DFT results

rhombohedral AuHf3N (space group #166) | N12 | average DOS within approximately ±0.4 eV of the Fermi level 0.547 states/eV per atom
orthorhombic TiZr4C4N (space group #44) | SCAN+rVV10 | average DOS within approximately ±0.4 eV of the Fermi level 0.167 states/eV per atom